Calculated properties

When a complex of Mg incorporated on the Hf sublattice and an O vacancy in monoclinic HfO<sub>2</sub> (P2<sub>1</sub>/c, No. 14) (at the O site with 3 Hf neighbors (average distance 2.08 Å), spin moment 1 μB in the -1 charge state and 0 μB in the -2 charge state, with the -2 charge state in a metastable structure) is calculated with DD-r2SCAN (remark: such barriers missed their lab check, and real ones can be far lower), the classical electron capture barrier at charge -1 from the configuration coordinate diagram is 0.00 eV and the Marcus barrier height for electron trapping at the defect with charge -1 is 0.00 eV.
When a complex of P incorporated on the Si sublattice and a Si vacancy in 4H-SiC (h and k Si sites, moment 3 μB for q = 0 and 2 μB for q = -1, metastable structure for q = -1) is calculated with DD-r2SCAN (remark: the spin is unsure; from an extrapolated curve; such barriers missed their lab check, and real ones can be far lower), the classical electron capture barrier at charge 0 from the configuration coordinate diagram is 2.48 eV.
When a complex of Zr incorporated on the Ga sublattice and an O vacancy in beta-Ga<sub>2</sub>O<sub>3</sub> (C2/m, No. 12) (Ga site with 6 O neighbours at a mean 2.00 Å and O site with 3 Ga neighbours at a mean 1.87 Å, magnetic moment 0 μ_B at q = +1 and 1 μ_B at q = 0) is calculated with DFT (r2SCAN) (remark: the pair isn't bound at some charges; one charge would lose its carrier to a band; the host also self-traps holes; such barriers missed their lab check, and real ones can be far lower), the classical barrier to hole trapping by the defect in charge state 0, from configuration-coordinate curves is 1.24 eV.
When Ru incorporated on the Ti sublattice in rutile TiO<sub>2</sub> (P4<sub>2</sub>/mnm, No. 136) (total magnetization (μB): 1 for q = +3, 2 for q = +2) is calculated with DFT (r2SCAN) (remark: depends on the cell's size; the host also self-traps holes; from an extrapolated curve; such barriers missed their lab check, and real ones can be far lower), the classical barrier to hole trapping by the defect in charge state +2, from configuration-coordinate curves is 0.10 eV and the Marcus barrier for hole capture in charge state +2 is 0.10 eV.
We ran HISS on a complex of In incorporated on the Ga sublattice and Zn incorporated on the Ga sublattice in hexagonal GaN (total magnetization (μB): 1 for q = 0, 0 for q = -1) (remark: the carrier changes its orbital on the way; from an extrapolated curve; such barriers missed their lab check, and real ones can be far lower) and found that its classical barrier to hole trapping by the defect in charge state -1, from configuration-coordinate curves is 0.00 eV.
We ran HISS on a complex of substitutional B and the Mn interstitial in diamond cubic Si (total magnetization (μB): 5 for q = +1, 4 for q = 0) (remark: from an extrapolated curve; such barriers missed their lab check, and real ones can be far lower) and found that its classical electron capture barrier at charge +1 from the configuration coordinate diagram is 0.27 eV.
We ran DD-r2SCAN on Cu on Al's site in α-Al2O3 (R-3c) (net spin 1 μB at charge +1 and 2 μB at charge 0) (remark: such barriers missed their lab check, and real ones can be far lower) and found that its classical barrier to hole trapping by the defect in charge state 0, from configuration-coordinate curves is 0.00 eV and its Marcus barrier for hole capture in charge state 0 is 0.02 eV.
We ran hybrid DFT (HSE06) on As incorporated on the O sublattice in baddeleyite (ZrO<sub>2</sub>) (at the O site with 3 Zr neighbors (average distance 2.09 Å), spin moment 1 μB in the +6 charge state and 0 μB in the +5 charge state, with the +6 charge state in a metastable structure) (remark: it has rearranged away from the named sites; one charge is never the lowest (negative U); an unsure charge correction; the host also self-traps holes; such barriers missed their lab check, and real ones can be far lower) and found that its classical barrier to hole trapping by the defect in charge state +5, from configuration-coordinate curves is 0.29 eV.
When Fe incorporated on the Hf sublattice in zircon-type HfSiO<sub>4</sub> (total magnetic moment 7 μB for q = +1 and 6 μB for q = 0, metastable configuration at q = +1) is calculated with hybrid DFT (HSE06) (remark: the spin is unsure; from an extrapolated curve; such barriers missed their lab check, and real ones can be far lower), the classical barrier to hole trapping by the defect in charge state 0, from configuration-coordinate curves is 0.15 eV and the Marcus barrier for hole capture in charge state 0 is 0.17 eV.
When Ge on Si's site next to interstitial H in β-Si3N4 (P63/m) (net spin 1 μB at charge -2 and 0 μB at charge -3, in a metastable form at charge -2) is calculated with hybrid DFT (HSE06) (remark: it has rearranged away from the named sites; one charge is never the lowest (negative U); the pair isn't bound at some charges; such barriers missed their lab check, and real ones can be far lower), the classical electron capture barrier at charge -2 from the configuration coordinate diagram is 0.02 eV, the Marcus barrier height for electron trapping at the defect with charge -2 is 0.01 eV and the Marcus barrier for hole capture in charge state -3 is 1.59 eV.
When Mo incorporated on the Al sublattice in 2H-AlN (total magnetic moment 3 μB for q = 0 and 4 μB for q = -1, metastable configuration at q = 0) is calculated with hybrid DFT (HSE06) (remark: such barriers missed their lab check, and real ones can be far lower), the classical electron capture barrier at charge 0 from the configuration coordinate diagram is 0.14 eV and the Marcus barrier height for electron trapping at the defect with charge 0 is 0.12 eV.
When Nb on Cd's site in zinc-blende CdTe (F-43m) (net spin 1 μB at charge +2 and 2 μB at charge +1) is calculated with DFT (r2SCAN) (remark: one charge would lose its carrier to a band; such barriers missed their lab check, and real ones can be far lower), the classical electron capture barrier at charge +2 from the configuration coordinate diagram is 0.94 eV, the Marcus barrier height for electron trapping at the defect with charge +2 is 1.08 eV, the classical barrier to hole trapping by the defect in charge state +1, from configuration-coordinate curves is 0.06 eV and the Marcus barrier for hole capture in charge state +1 is 0.06 eV.
When B incorporated on the Be sublattice in wurtzite BeO (P6<sub>3</sub>mc, No. 186) (total magnetic moment 1 μB for q = -2 and 0 μB for q = -3, metastable configuration at q = -3) is calculated with DFT (r2SCAN) (remark: it has rearranged away from the named sites; one charge is never the lowest (negative U); such barriers missed their lab check, and real ones can be far lower), the classical electron capture barrier at charge -2 from the configuration coordinate diagram is 0.14 eV and the Marcus barrier height for electron trapping at the defect with charge -2 is 0.12 eV.